## BCl3/Cl-covered GaN(0001), 3 Cl per 4 top Ga, intact molecule, surface coverage 0.95 nm^-2
r²SCAN+rVV10 results
remark: distant slab atoms move, so it may depend on the cell's size; the slab has an unscreened polarization field
shortest non-bonded adsorbate B to surface Cl distance: 3.27 Å
largest change in B-Cl bond length on adsorption: 0.002 Å